Relaxed structures from a DFT study of these cases, among others:
- the reaction HBr(g) → HBr(surface, split or whole) on a rearranged form of bare β-Ga2O3(010), after adsorbing 0.7 HBr per nm²
- the reaction HBr(g) → HBr(surface, split or whole) on a rearranged form of bare β-Ga2O3(010), after adsorbing 2.9 HBr per nm²
- the removal of one surface atom as H2O(g) on a rearranged form of bare β-Ga2O3(010), after adsorbing 2.9 HBr per nm²
- the reaction HBr(g) → HBr(surface, split or whole) on a rearranged form of bare β-Ga2O3(010), after adsorbing 5.1 HBr per nm²
- the removal of one surface atom as GaBr3(g) on a rearranged form of bare β-Ga2O3(010), after adsorbing 5.1 HBr per nm²
- the removal of one surface atom as H2O(g) on a rearranged form of bare β-Ga2O3(010), after adsorbing 5.1 HBr per nm²
- the reaction HBr(g) → HBr(surface, split or whole) on a rearranged form of bare β-Ga2O3(010), after adsorbing 7.3 HBr per nm²
- the removal of one surface atom as GaBr3(g) on a rearranged form of bare β-Ga2O3(010), after adsorbing 7.3 HBr per nm²

They can include metastable forms and reference structures, such as a clean host or a free molecule. Learned potentials proposed many of the starting structures, and made any amorphous part.

The surface at one coverage (BrGa48HO72), relaxed in r2SCAN+rVV10 with the first 40 atoms held:
122
Lattice="11.595 0 0 -2.9132 11.8541 0 0 0 27" pbc="T T F"
O 1.456 0.069 2.014
O 7.253 0.069 2.014
O 1.499 3.641 2.036
O 7.296 3.641 2.036
O 4.134 3.983 2
O 9.931 3.983 2
O -1.263 7.878 2.001
O 4.535 7.878 2.001
O 1.372 8.219 2.036
O 7.17 8.219 2.036
O 1.416 11.791 2.014
O 7.213 11.791 2.014
Ga 1.415 1.8 2.404
Ga 7.213 1.8 2.404
Ga -0.049 4.481 2.366
Ga 5.748 4.481 2.366
Ga 2.92 7.38 2.366
Ga 8.718 7.38 2.366
Ga 1.456 10.06 2.404
Ga 7.253 10.06 2.404
Ga 4.34 0.983 3.488
Ga 10.137 0.983 3.488
Ga 3.006 4.064 3.47
Ga 8.803 4.064 3.47
Ga -0.135 7.796 3.471
Ga 5.663 7.796 3.471
Ga -1.469 10.877 3.488
Ga 4.329 10.877 3.488
O 0.099 5.854 3.574
O 5.896 5.854 3.574
O 2.772 6.006 3.574
O 8.57 6.006 3.574
O 0.068 2.008 3.723
O 5.866 2.008 3.723
O 2.818 2.07 3.684
O 8.616 2.07 3.684
O 0.053 9.79 3.684
O 5.85 9.79 3.684
O 2.803 9.852 3.722
O 8.6 9.852 3.722
O 4.308 0.034 5.119
O 10.106 0.043 5.141
O 7.384 3.888 5.111
O 4.182 4.085 5.07
O 9.982 4.083 5.065
O -1.31 7.782 5.065
O 4.482 7.771 5.068
O 1.293 7.972 5.138
O 7.085 7.975 5.107
O -1.43 11.83 5.117
O 4.356 11.827 5.12
Ga 1.339 1.897 5.196
Ga 7.166 1.899 5.187
O 1.576 3.882 5.153
Ga 0.012 4.911 5.189
Ga 5.824 4.898 5.178
Ga 2.852 6.946 5.188
Ga 8.649 6.959 5.173
Ga 1.522 9.963 5.189
Ga 7.3 9.975 5.182
O 2.792 2.075 6.625
O 8.597 2.071 6.59
Ga 3.058 4.067 6.609
Ga 8.844 4.065 6.616
Ga -0.176 7.792 6.603
Ga 5.644 7.79 6.586
O 0.086 9.793 6.608
O 5.868 9.788 6.595
Ga 10.132 1.014 6.743
Ga 4.374 1.064 6.656
O 0.132 1.928 6.701
O 5.954 1.97 6.682
O 0.063 5.9 6.716
O 5.821 5.89 6.703
O 2.816 5.959 6.722
O 8.645 5.959 6.683
O 2.736 9.896 6.68
O 8.512 9.921 6.677
Ga -1.488 10.803 6.657
Ga 4.315 10.827 6.685
Ga 7.216 9.973 8.045
Ga 1.43 1.885 8.06
Ga 7.281 1.908 8.054
O 4.259 3.887 8.129
O 10.081 3.868 8.091
O -1.388 8.02 8.088
O 4.403 7.979 8.111
O 7.122 7.984 8.107
Ga 1.44 9.967 8.051
O 4.33 0.025 8.172
O 7.362 3.852 8.175
O -1.468 11.825 8.189
O 4.345 11.843 8.208
O 10.031 0.004 8.288
O 1.558 3.792 8.299
Ga 0.018 4.887 8.295
Ga 5.835 4.888 8.269
Ga 2.841 6.981 8.281
Ga 8.684 6.956 8.255
O 1.319 8.069 8.266
Ga -0.015 11.845 9.383
Ga 5.685 8.026 9.515
O 8.368 1.936 9.566
Ga 3.066 3.742 9.633
O 8.649 5.819 9.632
O 0.022 6.069 9.631
Ga -0.229 8.062 9.632
O 6.207 9.84 9.6
O 0.365 10.035 9.648
Ga 5.637 11.796 9.621
O 2.518 1.806 9.65
Ga 8.934 3.774 9.652
O 2.854 5.859 9.681
O 5.792 6.072 9.662
Ga 4.328 5.819 10.803
Ga 10.13 5.949 10.842
O 9.899 4.175 11.149
O -1.184 7.73 11.147
O 4.029 4.079 11.153
O 4.743 7.642 11.195
H 4.307 8.318 11.727
Br 4.614 11.486 11.694

The surface at one coverage (Br4Ga48H4O72), relaxed in r2SCAN+rVV10 with the first 40 atoms held:
128
Lattice="11.595 0 0 -2.9132 11.8541 0 0 0 27" pbc="T T F"
O 1.456 0.069 2.014
O 7.253 0.069 2.014
O 1.499 3.641 2.036
O 7.296 3.641 2.036
O 4.134 3.983 2
O 9.931 3.983 2
O -1.263 7.878 2.001
O 4.535 7.878 2.001
O 1.372 8.219 2.036
O 7.17 8.219 2.036
O 1.416 11.791 2.014
O 7.213 11.791 2.014
Ga 1.415 1.8 2.404
Ga 7.213 1.8 2.404
Ga -0.049 4.481 2.366
Ga 5.748 4.481 2.366
Ga 2.92 7.38 2.366
Ga 8.718 7.38 2.366
Ga 1.456 10.06 2.404
Ga 7.253 10.06 2.404
Ga 4.34 0.983 3.488
Ga 10.137 0.983 3.488
Ga 3.006 4.064 3.47
Ga 8.803 4.064 3.47
Ga -0.135 7.796 3.471
Ga 5.663 7.796 3.471
Ga -1.469 10.877 3.488
Ga 4.329 10.877 3.488
O 0.099 5.854 3.574
O 5.896 5.854 3.574
O 2.772 6.006 3.574
O 8.57 6.006 3.574
O 0.068 2.008 3.723
O 5.866 2.008 3.723
O 2.818 2.07 3.684
O 8.616 2.07 3.684
O 0.053 9.79 3.684
O 5.85 9.79 3.684
O 2.803 9.852 3.722
O 8.6 9.852 3.722
O 4.185 4.083 5.049
O 9.982 4.083 5.049
O -1.315 7.778 5.048
O 4.482 7.778 5.048
O 4.304 0.043 5.135
O 10.101 0.043 5.135
O 1.573 3.88 5.117
O 7.371 3.88 5.117
O 1.297 7.98 5.118
O 7.095 7.98 5.118
O -1.433 11.817 5.137
O 4.365 11.817 5.137
Ga 1.347 1.881 5.189
Ga 7.145 1.881 5.189
Ga 0.016 4.905 5.188
Ga 5.814 4.905 5.188
Ga 2.854 6.955 5.188
Ga 8.652 6.955 5.188
Ga 1.525 9.978 5.189
Ga 7.323 9.978 5.189
O 2.78 2.077 6.603
O 8.578 2.077 6.603
Ga 3.022 4.068 6.557
Ga 8.819 4.068 6.557
Ga -0.154 7.793 6.556
Ga 5.644 7.793 6.556
O 0.091 9.783 6.603
O 5.888 9.783 6.603
Ga 4.332 1.028 6.718
Ga 10.129 1.028 6.718
O 0.132 1.927 6.69
O 5.929 1.927 6.69
O 0.043 5.908 6.706
O 5.841 5.908 6.706
O 2.827 5.953 6.707
O 8.624 5.953 6.707
O 2.74 9.934 6.691
O 8.537 9.934 6.691
Ga -1.46 10.834 6.723
Ga 4.337 10.834 6.723
Ga 1.423 1.891 8.047
Ga 7.22 1.891 8.047
O 4.267 3.926 8.041
O 10.064 3.926 8.041
O -1.397 7.933 8.04
O 4.4 7.933 8.04
Ga 1.446 9.968 8.048
Ga 7.243 9.968 8.048
O 1.515 3.895 8.163
O 7.312 3.895 8.163
O 1.356 7.967 8.168
O 7.154 7.967 8.168
O 4.29 0.029 8.264
O 10.087 0.029 8.264
Ga -0.009 4.959 8.311
Ga 5.789 4.959 8.311
Ga 2.878 6.902 8.313
Ga 8.676 6.902 8.313
O -1.406 11.833 8.27
O 4.391 11.833 8.27
Ga 3.043 3.785 9.475
Ga 8.84 3.785 9.475
Ga -0.175 8.077 9.475
Ga 5.622 8.077 9.475
O 0.374 9.875 9.55
O 6.171 9.875 9.55
Ga 2.906 0.011 9.622
Ga 8.704 0.012 9.622
O 2.485 1.989 9.554
O 8.282 1.989 9.554
O 2.92 5.747 9.749
O 8.717 5.746 9.749
O -0.051 6.114 9.748
O 5.747 6.114 9.748
O 4.316 3.924 10.86
O 10.113 3.924 10.86
O -1.449 7.935 10.861
O 4.349 7.935 10.861
Ga 4.334 5.928 11.026
Ga 10.131 5.929 11.026
H 4.232 3.396 11.663
H 10.029 3.396 11.662
H -1.363 8.455 11.668
H 4.435 8.454 11.668
Br 3.014 0.032 11.931
Br 8.812 0.032 11.931
Br 4.338 5.931 13.326
Br 10.136 5.931 13.326

The surface at one coverage (Br7Ga48H7O72), relaxed in r2SCAN+rVV10 with the first 40 atoms held:
134
Lattice="11.595 0 0 -2.9132 11.8541 0 0 0 27" pbc="T T F"
O 1.456 0.069 2.014
O 7.253 0.069 2.014
O 1.499 3.641 2.036
O 7.296 3.641 2.036
O 4.134 3.983 2
O 9.931 3.983 2
O -1.263 7.878 2.001
O 4.535 7.878 2.001
O 1.372 8.219 2.036
O 7.17 8.219 2.036
O 1.416 11.791 2.014
O 7.213 11.791 2.014
Ga 1.415 1.8 2.404
Ga 7.213 1.8 2.404
Ga -0.049 4.481 2.366
Ga 5.748 4.481 2.366
Ga 2.92 7.38 2.366
Ga 8.718 7.38 2.366
Ga 1.456 10.06 2.404
Ga 7.253 10.06 2.404
Ga 4.34 0.983 3.488
Ga 10.137 0.983 3.488
Ga 3.006 4.064 3.47
Ga 8.803 4.064 3.47
Ga -0.135 7.796 3.471
Ga 5.663 7.796 3.471
Ga -1.469 10.877 3.488
Ga 4.329 10.877 3.488
O 0.099 5.854 3.574
O 5.896 5.854 3.574
O 2.772 6.006 3.574
O 8.57 6.006 3.574
O 0.068 2.008 3.723
O 5.866 2.008 3.723
O 2.818 2.07 3.684
O 8.616 2.07 3.684
O 0.053 9.79 3.684
O 5.85 9.79 3.684
O 2.803 9.852 3.722
O 8.6 9.852 3.722
O 4.306 0.032 5.12
O 10.1 0.03 5.123
O 1.57 3.876 5.103
O 7.358 3.877 5.142
O 4.176 4.07 5.069
O 9.962 4.073 5.074
O -1.306 7.789 5.069
O 4.505 7.787 5.075
O 1.299 7.984 5.092
O 7.108 7.983 5.141
O -1.437 11.829 5.119
O 4.365 11.834 5.123
Ga 1.353 1.892 5.212
Ga 7.135 1.898 5.23
Ga 0.005 4.889 5.168
Ga 5.799 4.905 5.175
Ga 2.864 6.976 5.158
Ga 8.668 6.954 5.176
Ga 1.515 9.967 5.21
Ga 7.329 9.966 5.228
O 2.781 2.059 6.63
Ga 8.805 4.043 6.602
Ga 2.978 4.054 6.574
Ga -0.112 7.803 6.578
Ga 5.672 7.818 6.597
O 0.087 9.803 6.624
O 5.896 9.799 6.648
Ga 4.343 1.035 6.661
Ga 10.138 1.053 6.656
O 0.148 1.936 6.696
O 5.944 1.931 6.738
O 8.568 2.064 6.65
O 0.034 5.9 6.663
O 5.874 5.911 6.693
O 8.587 5.948 6.692
O 2.839 5.957 6.652
O 2.725 9.922 6.691
O 8.515 9.931 6.734
Ga -1.476 10.82 6.658
Ga 4.325 10.81 6.654
O 1.576 3.915 8.109
O 4.242 4.029 8.079
O 10.035 4.015 8.113
O -1.384 7.852 8.073
O 4.443 7.851 8.109
O 1.299 7.957 8.061
O 4.282 0.018 8.235
O 10.116 0.076 8.232
Ga 7.193 1.849 8.22
Ga 1.37 1.925 8.177
O 7.389 3.862 8.231
Ga 0.023 4.935 8.246
Ga 5.848 4.862 8.206
Ga 2.849 6.977 8.187
Ga 8.619 6.996 8.206
O 7.075 7.997 8.233
Ga 1.49 9.921 8.17
Ga 7.269 10.016 8.217
O -1.407 11.824 8.237
O 4.34 11.787 8.233
O 2.721 2.192 9.508
Ga 3.077 4.046 9.539
O 0.154 9.627 9.522
O 8.546 2.043 9.572
O 0.014 2.086 9.596
Ga 8.887 3.936 9.602
Ga -0.239 7.772 9.565
Ga 5.59 7.926 9.603
O 2.854 9.751 9.589
O 5.913 9.819 9.568
O 8.683 9.932 9.646
Ga 4.129 1.08 9.734
O 5.768 1.946 9.655
O 2.675 5.909 9.692
O 8.61 5.876 9.68
O 0.214 5.992 9.712
O 5.822 5.98 9.68
Ga -1.252 10.747 9.728
Ga 10.056 1.045 9.817
Ga 4.399 10.806 9.809
H 1.636 5.957 9.876
H 2.43 9.596 10.443
H 6.212 1.977 10.518
H 0.428 2.257 10.453
H 5.467 5.595 10.504
H 8.977 6.265 10.498
H 8.264 9.842 10.516
Br -0.019 11.845 11.566
Br 4.145 3.933 11.676
Br -1.392 7.964 11.675
Br 9.65 3.907 11.813
Br 4.838 7.956 11.819
Br 3.937 11.804 11.844
Br 10.494 0.048 11.854

The surface at one coverage (Br10Ga48H10O72), relaxed in r2SCAN+rVV10 with the first 40 atoms held:
140
Lattice="11.595 0 0 -2.9132 11.8541 0 0 0 27" pbc="T T F"
O 1.456 0.069 2.014
O 7.253 0.069 2.014
O 1.499 3.641 2.036
O 7.296 3.641 2.036
O 4.134 3.983 2
O 9.931 3.983 2
O -1.263 7.878 2.001
O 4.535 7.878 2.001
O 1.372 8.219 2.036
O 7.17 8.219 2.036
O 1.416 11.791 2.014
O 7.213 11.791 2.014
Ga 1.415 1.8 2.404
Ga 7.213 1.8 2.404
Ga -0.049 4.481 2.366
Ga 5.748 4.481 2.366
Ga 2.92 7.38 2.366
Ga 8.718 7.38 2.366
Ga 1.456 10.06 2.404
Ga 7.253 10.06 2.404
Ga 4.34 0.983 3.488
Ga 10.137 0.983 3.488
Ga 3.006 4.064 3.47
Ga 8.803 4.064 3.47
Ga -0.135 7.796 3.471
Ga 5.663 7.796 3.471
Ga -1.469 10.877 3.488
Ga 4.329 10.877 3.488
O 0.099 5.854 3.574
O 5.896 5.854 3.574
O 2.772 6.006 3.574
O 8.57 6.006 3.574
O 0.068 2.008 3.723
O 5.866 2.008 3.723
O 2.818 2.07 3.684
O 8.616 2.07 3.684
O 0.053 9.79 3.684
O 5.85 9.79 3.684
O 2.803 9.852 3.722
O 8.6 9.852 3.722
O 4.309 0.024 5.123
O 10.099 0.038 5.121
O 1.565 3.881 5.13
O 7.365 3.889 5.122
O 4.165 4.084 5.072
O 9.961 4.092 5.079
O -1.299 7.773 5.074
O 4.502 7.783 5.072
O 1.3 7.973 5.121
O 7.096 7.98 5.112
O -1.438 11.831 5.11
O 4.348 11.82 5.121
Ga 1.345 1.895 5.226
Ga 7.154 1.894 5.225
Ga 0.002 4.901 5.172
Ga 5.799 4.902 5.172
Ga 2.874 6.953 5.182
Ga 8.656 6.963 5.17
Ga 1.516 9.956 5.19
Ga 7.302 9.972 5.212
O 2.78 2.045 6.627
O 8.575 2.084 6.634
Ga 2.987 4.052 6.588
Ga 8.781 4.076 6.597
Ga -0.138 7.782 6.591
Ga 5.694 7.811 6.601
O 0.055 9.795 6.597
O 5.89 9.811 6.624
Ga -1.517 10.814 6.636
Ga 4.3 10.766 6.635
Ga 4.358 1.062 6.652
Ga 10.133 1.059 6.661
O 0.156 1.921 6.722
O 5.963 1.94 6.718
O 0.078 5.89 6.697
O 5.864 5.9 6.688
O 2.817 5.971 6.71
O 8.626 5.992 6.703
O 2.688 9.892 6.719
O 8.505 9.898 6.696
O 4.241 3.951 8.065
O 10.038 4.031 8.094
O -1.344 7.88 8.128
O 4.463 7.904 8.056
Ga 1.325 10.006 8.07
O 4.37 0.033 8.216
O 10.095 0.058 8.219
Ga 1.403 1.822 8.21
Ga 7.194 1.91 8.216
O 1.585 3.813 8.178
O 7.388 3.919 8.177
Ga 0.063 4.848 8.218
Ga 5.808 4.872 8.212
Ga 2.868 7.059 8.228
Ga 8.619 7.06 8.216
O 1.271 8.007 8.162
O 7.049 8.015 8.179
Ga 7.283 9.99 8.194
O -1.419 11.763 8.214
O 4.32 11.816 8.168
H 4.798 11.295 8.85
O 5.781 9.922 9.448
O 2.814 2.01 9.537
O 8.569 2.124 9.522
Ga 3.079 3.891 9.543
O 5.842 2.095 9.624
Ga 8.894 3.981 9.575
O 2.717 5.782 9.555
Ga -0.14 7.924 9.602
O 0.205 9.834 9.569
O 8.658 9.837 9.605
O 0.051 1.93 9.66
O 8.55 5.896 9.661
O 0.051 5.984 9.676
O 5.629 5.996 9.671
Ga 5.476 8.004 9.688
Ga 4.33 1.024 9.791
Ga 10.002 1.03 9.816
Ga -1.356 10.809 9.815
H 5.992 10.302 10.328
H 2.768 6.194 10.433
H 8.322 9.426 10.427
H 0.519 1.921 10.511
H 6.293 2.178 10.498
H -0.355 5.606 10.484
H 5.396 5.57 10.514
H 8.223 6.301 10.49
Br 3.275 8.496 10.826
O 4.805 0.077 11.314
H 1.42 11.087 11.39
Br 10.006 4.02 11.666
Br 6.912 7.921 11.655
Br 1.63 0.004 11.838
Br 3.831 4.03 11.759
Br -0.897 7.988 11.806
Br 6.741 11.793 11.795
Br 6.929 2.338 12.641
Ga 5.459 0.598 13.143
Br 3.587 10.552 13.851
Br 3.708 1.28 14.44

The surface at one coverage (Br10Ga48H10O72), relaxed in r2SCAN+rVV10 with the first 40 atoms held:
140
Lattice="11.595 0 0 -2.9132 11.8541 0 0 0 27" pbc="T T F"
O 1.456 0.069 2.014
O 7.253 0.069 2.014
O 1.499 3.641 2.036
O 7.296 3.641 2.036
O 4.134 3.983 2
O 9.931 3.983 2
O -1.263 7.878 2.001
O 4.535 7.878 2.001
O 1.372 8.219 2.036
O 7.17 8.219 2.036
O 1.416 11.791 2.014
O 7.213 11.791 2.014
Ga 1.415 1.8 2.404
Ga 7.213 1.8 2.404
Ga -0.049 4.481 2.366
Ga 5.748 4.481 2.366
Ga 2.92 7.38 2.366
Ga 8.718 7.38 2.366
Ga 1.456 10.06 2.404
Ga 7.253 10.06 2.404
Ga 4.34 0.983 3.488
Ga 10.137 0.983 3.488
Ga 3.006 4.064 3.47
Ga 8.803 4.064 3.47
Ga -0.135 7.796 3.471
Ga 5.663 7.796 3.471
Ga -1.469 10.877 3.488
Ga 4.329 10.877 3.488
O 0.099 5.854 3.574
O 5.896 5.854 3.574
O 2.772 6.006 3.574
O 8.57 6.006 3.574
O 0.068 2.008 3.723
O 5.866 2.008 3.723
O 2.818 2.07 3.684
O 8.616 2.07 3.684
O 0.053 9.79 3.684
O 5.85 9.79 3.684
O 2.803 9.852 3.722
O 8.6 9.852 3.722
O 4.293 0.032 5.118
O 10.108 0.02 5.12
O 1.558 3.902 5.108
O 7.366 3.873 5.128
O 4.177 4.077 5.064
O 9.978 4.094 5.08
Ga 2.864 6.985 5.145
O -1.264 7.753 5.127
O 4.502 7.79 5.065
O 1.297 7.984 5.115
O 7.099 7.969 5.113
O -1.454 11.837 5.1
O 4.373 11.83 5.117
Ga 1.338 1.909 5.207
Ga 7.14 1.889 5.226
Ga 0.005 4.943 5.215
Ga 5.808 4.899 5.173
Ga 8.679 6.974 5.16
Ga 1.51 9.966 5.213
Ga 7.303 9.955 5.218
O 2.778 2.076 6.602
O 8.579 2.054 6.633
Ga 8.8 4.027 6.588
Ga 2.983 4.069 6.562
O 8.576 5.934 6.649
O 2.806 5.971 6.643
Ga 5.662 7.806 6.586
O 5.89 9.787 6.638
Ga -1.513 10.775 6.589
Ga 10.141 1.028 6.662
Ga 4.345 1.055 6.655
O 5.957 1.93 6.726
O 0.13 1.959 6.691
O 5.844 5.895 6.697
Ga -0.081 7.802 6.689
O 0.067 9.809 6.653
O 2.719 9.945 6.681
O 8.508 9.859 6.705
Ga 4.329 10.808 6.651
O 0.026 5.881 6.802
Ga 1.409 1.919 8.141
O 1.606 3.91 8.095
O 4.224 4 8.083
O 9.933 4.06 8.15
Ga 2.774 7.052 8.127
O -1.443 7.847 8.144
O 4.402 7.867 8.075
O 1.272 8.06 8.098
O -1.469 11.848 8.107
O 4.285 0.068 8.223
Ga 7.207 1.836 8.218
O 7.342 3.859 8.208
Ga 5.803 4.863 8.22
Ga 8.553 6.934 8.158
O 7.016 7.94 8.165
Ga 7.275 9.938 8.216
Ga 1.495 9.98 8.171
O 4.377 11.786 8.221
O 7.237 11.847 8.21
Ga -0.008 4.794 8.322
H -0.905 11.418 8.776
O 8.662 2.024 9.481
O 0.044 2.12 9.526
O 2.732 2.113 9.518
Ga 3.034 3.977 9.538
O 0 10.061 9.525
Ga 8.713 3.938 9.626
O 2.736 5.892 9.568
Ga 5.513 7.92 9.582
O 8.655 9.647 9.63
O 5.905 9.755 9.585
O 2.799 9.959 9.606
O 5.839 1.961 9.656
O 8.693 5.932 9.69
O 5.871 6.008 9.714
Ga -1.304 8.789 9.692
Ga 10.138 1.007 9.768
Ga 4.207 1.062 9.808
Ga 4.445 10.854 9.827
H 0.533 2.125 10.362
H 2.942 6.313 10.426
H 2.641 9.365 10.357
H 0.278 10.433 10.398
H 6.265 2.139 10.514
H 5.542 5.584 10.534
H 8.192 6.24 10.469
H 8.348 10.05 10.466
Br 0.024 5.073 10.677
H -0.562 7.093 11.175
O -0.958 7.984 11.309
Br 4.119 7.907 11.573
Br 10.84 0.059 11.748
Br 4.06 4.023 11.671
Br 3.758 0.046 11.833
Br 7.985 3.889 11.851
Br 4.416 11.85 11.869
Br 7.495 7.785 12.295
Ga -1.883 7.976 13.04
Br -1.469 10.006 13.987
Br -1.031 6.136 14.075

The surface at one coverage (Br14Ga48H14O72), relaxed in r2SCAN+rVV10 with the first 40 atoms held:
148
Lattice="11.595 0 0 -2.9132 11.8541 0 0 0 27" pbc="T T F"
O 1.456 0.069 2.014
O 7.253 0.069 2.014
O 1.499 3.641 2.036
O 7.296 3.641 2.036
O 4.134 3.983 2
O 9.931 3.983 2
O -1.263 7.878 2.001
O 4.535 7.878 2.001
O 1.372 8.219 2.036
O 7.17 8.219 2.036
O 1.416 11.791 2.014
O 7.213 11.791 2.014
Ga 1.415 1.8 2.404
Ga 7.213 1.8 2.404
Ga -0.049 4.481 2.366
Ga 5.748 4.481 2.366
Ga 2.92 7.38 2.366
Ga 8.718 7.38 2.366
Ga 1.456 10.06 2.404
Ga 7.253 10.06 2.404
Ga 4.34 0.983 3.488
Ga 10.137 0.983 3.488
Ga 3.006 4.064 3.47
Ga 8.803 4.064 3.47
Ga -0.135 7.796 3.471
Ga 5.663 7.796 3.471
Ga -1.469 10.877 3.488
Ga 4.329 10.877 3.488
O 0.099 5.854 3.574
O 5.896 5.854 3.574
O 2.772 6.006 3.574
O 8.57 6.006 3.574
O 0.068 2.008 3.723
O 5.866 2.008 3.723
O 2.818 2.07 3.684
O 8.616 2.07 3.684
O 0.053 9.79 3.684
O 5.85 9.79 3.684
O 2.803 9.852 3.722
O 8.6 9.852 3.722
O 4.305 0.037 5.104
O 10.116 0.028 5.114
O 1.56 3.896 5.118
O 7.379 3.887 5.109
O 4.161 4.087 5.085
O 9.969 4.08 5.081
O -1.295 7.769 5.072
O 4.517 7.751 5.099
O 1.31 7.976 5.134
O 7.103 7.954 5.115
O -1.426 11.843 5.124
O 4.364 11.828 5.114
Ga 1.332 1.909 5.186
Ga 7.17 1.894 5.216
Ga -0.009 4.918 5.18
Ga 5.811 4.891 5.17
Ga 2.876 6.962 5.184
Ga 8.663 6.951 5.176
Ga 7.311 9.949 5.224
Ga 1.545 9.966 5.222
Ga 4.377 1.142 6.561
O 2.77 2.096 6.614
O 8.582 2.077 6.626
Ga 8.791 4.044 6.622
Ga 2.971 4.102 6.585
Ga -0.122 7.816 6.581
Ga 5.698 7.771 6.638
O 5.906 9.736 6.625
O 0.106 9.793 6.624
Ga -1.465 10.802 6.649
Ga 10.133 1.055 6.651
O 0.127 1.965 6.7
O 5.948 2.031 6.694
O 5.853 5.848 6.713
O 0.078 5.915 6.701
O 8.631 5.949 6.695
O 2.825 5.993 6.732
O 2.744 9.91 6.7
O 8.55 9.882 6.684
Ga 4.362 10.797 6.666
O 4.156 0.086 8.045
Ga 1.453 1.866 8.042
O 1.55 3.874 8.126
O 4.182 3.964 8.144
O 10.002 4.002 8.12
O -1.302 7.864 8.112
O 7.08 11.826 8.146
Ga 7.207 1.847 8.196
O 7.382 3.829 8.227
Ga 5.822 4.801 8.229
Ga -0.01 4.876 8.231
Ga 8.711 6.959 8.23
O 4.543 7.757 8.21
O 7.143 7.919 8.173
Ga 7.36 9.91 8.196
Ga 1.499 10.019 8.177
O -1.561 11.849 8.2
O 4.451 11.842 8.153
Ga 2.899 7.016 8.278
O 1.371 8.035 8.265
H 9.025 0.025 8.395
H 4.426 0.549 8.864
H 3.612 10.97 9.123
O 8.627 2.029 9.506
O 5.918 9.743 9.454
O 0.136 9.887 9.491
O 2.931 10.291 9.48
O 2.41 2.128 9.644
Ga 2.985 3.942 9.572
Ga -0.126 7.997 9.591
O 8.727 9.838 9.579
Ga 8.944 3.888 9.747
O 2.813 5.82 9.726
O 8.834 5.845 9.711
O 5.795 5.876 9.744
O 0.153 6.054 9.653
Ga 5.75 7.862 9.72
Ga -1.348 10.89 9.798
H 8.627 1.453 10.285
Br 5.665 1.665 10.253
H 5.977 10.28 10.269
H 8.404 9.389 10.391
H 2.637 10.538 10.379
H 2.151 1.696 10.488
H 6.319 5.497 10.474
H -0.168 5.646 10.48
H 2.352 6.13 10.524
H 8.53 6.298 10.529
H 6.95 3.286 11.081
Br -0.712 3.465 11.159
H 4.273 2.983 11.294
O 3.728 3.796 11.324
O 7.534 4.054 11.258
Br 3.893 8.083 11.481
Br 7.361 7.845 11.611
Br 1.405 0.134 11.802
Br -0.67 8.061 11.846
Br 5.913 11.432 12.11
Br 2.097 10.935 12.739
Ga 4.213 10.042 12.978
Ga 3.437 4.267 13.149
Br 1.688 5.729 13.081
Ga 7.562 4.183 13.168
Br 5.468 5.498 13.647
Br 9.195 5.52 13.961
Br 7.143 2.145 14.056
Br 3.259 2.35 14.336
Br 4.786 9.213 15.009
